First-principles data

HSE06@PBE predicts that trigonal GaBP₂ (space group P3m1) has a calculated bandgap energy of 1.03 eV.